Calculated properties

Rh8Ti [I4/mmm, #139] by r2SCAN => net moment 0.00 μB/atom
Ni2MnIn [Fm-3m] by r2SCAN => density 8.71 g/cm³, energy above competing phases 49 meV/atom, cohesive energy 3.94 eV/atom, states at Fermi level 0.83 per eV per atom
Mg2CaSb2 [P-3m1, #164] by HSE06 => theoretical band gap 1.35 eV
cubic Laves phase Co2Ti by r2SCAN => largest atomic moment 1.54 μB, magnetisation 0.641 T, size of the spin polarisation at Fermi level 18 %
HfOS [P213, #198], (111) surface by r2SCAN+rVV10 => surface energy 1.12 J/m2
Fe6NbGe6 [P6/mmm, #191] by r2SCAN => bulk modulus 148 GPa
Mn2ZnS4 [Fd-3m, #227] by r2SCAN => bulk modulus 83 GPa
Al2CaS4 [Fddd, #70] by diffusion Monte Carlo on cohesion (with LDA's fixed nodes) => cohesive energy by diffusion Monte Carlo 4.604 eV per atom